| crystal | system | theory | remark | minimum Ru–Al bond length [Å] | maximum bond distance r_max(Ru–Al) [Å] | length of the shortest ruthenium–ruthenium bond [Å] | longest Ru–Ru bond [Å] | smallest r(Ru–C) to the adsorbed species [Å] | maximum bond length r_max(Ru–C_ads) [Å] |
|---|---|---|---|---|---|---|---|---|---|
| clean (110) surface of RuAl | surface Ru atom (bonded to 6 Al and 4 Ru, and to 2 C of the adsorbate; 0.2 Å above the adsorbate-free surface's top heavy atom) beside intact adsorbed W(CO)6, surface coverage 1.00 nm⁻² | r²SCAN+rVV10 | at best metastable, as a reacted form is lower | 2.60 | 2.78 | 2.93 | 3.14 | 2.01 | 2.30 |